Simulation summary

compound, space group, theory, G [GPa], modulus of elasticity [GPa]
TlCuO (thallium copper oxide), I4/m, r2SCAN+U, 9, 23
YZr3Ni5Sb5 (yttrium zirconium nickel antimonide), P1, DFT (r2SCAN), 67, 166
Cs2FeO4 (caesium ferrate), Pnma, r2SCAN+U, 12, 32
Tl3Er7In6O24 (thallium erbium indium oxide), R-3, DFT (r2SCAN), 55, 147
Hf2V3Si (hafnium vanadium silicide), P63/mmc, DFT (r2SCAN), 72, 181
YBi7Au8O24 (yttrium bismuth gold oxide), Pm, DFT (r2SCAN), 38, 100
PbLa2S4 (lead lanthanum sulfide), I-42d, r2SCAN+rVV10, 33, 86
Bi2TeSe, R-3m, r2SCAN+rVV10, 13, 36
Hf2BN, R-3m, DFT (r2SCAN), 136, 339
CdZn2Sb3, P21/c, DFT (r2SCAN), 26, 67
Li5Sc4TiRh4TlSn5, I-4, DFT (r2SCAN), 55, 139
CsCl-type RuSi, Pm-3m, DFT (r2SCAN), 119, 313
Na3SbTe3, P213, r2SCAN+rVV10, 10, 25
Sr3Ga2O6 (strontium gallium oxide), I4/mmm, DFT (r2SCAN), 61, 158
Bi2Hg4TaF12 (bismuth mercury tantalum fluoride), P1, r2SCAN+rVV10, 7, 19
GeSiH3, C2/m, r2SCAN+rVV10, 13, 30
RbCu2TaTe4, Pma2, DFT (r2SCAN), 10, 25
intermetallic Ni3Ga3Al, R3m, DFT (r2SCAN), 52, 141
BeSe (beryllium selenide), P63/mmc, r2SCAN+rVV10, 24, 67
CuHgZnGaTe4, I-4, DFT (r2SCAN), 23, 59
intermetallic Sr2Ni2Cu, P-3m1, DFT (r2SCAN), 16, 42
Ca3Ta4O12F2, R-3m, DFT (r2SCAN), 97, 239
Te2Se, C2, r2SCAN+rVV10, 15, 36
AgCuB2Se4, P2221, DFT (r2SCAN), 33, 87